NiAgIn in Imma
functional: r2SCAN+rVV10
calculated electronic band gap: 0.00 eV

RbK2LaBr6 in R3, (0001)-plane biaxial strain: +1%, cell clamped out of plane
functional: hybrid DFT (HSE06)
calculated electronic band gap: 5.70 eV